Calculated properties

Q: What does r²SCAN on HSE06 geometries give for Li on Ga's site in wurtzite GaN (space group P63mc) (charge 0, spin 1, about Cs symmetry, nucleus: Ga with 4 N at 1.89 to 1.97 Å, 3.86 Å from the atom with the most spin, mean of 2 alike) (remark: the isotropic part lacks core polarization; in a test radical the isotropic part was over 25% off the all-electron value)?
A: The Fermi contact term for ⁶⁹Ga is -10.4 MHz and the dipolar hyperfine coupling T(⁶⁹Ga) (A∥ = A_iso + 2T) is 0.27 MHz.

Task: estimate the DD-PBE0 on HSE06 geometries result for F on O's site next to a vacancy of Ga in beta-Ga2O3 (space group C2/m) (charge -1, spin 1/2, on the Ga site with 4 O at a mean 1.84 Å and the O site with 3 Ga at a mean 1.91 Å, about Cs symmetry, nucleus: Ga with 4 O at 1.83 to 1.87 Å, 3.23 Å from the atom with the most spin, mean of 2 alike) (remark: the isotropic part lacks core polarization).
Answer: Fermi contact term for ⁶⁹Ga -2.93 MHz and dipolar hyperfine coupling T(⁶⁹Ga) (A∥ = A_iso + 2T) 0.42 MHz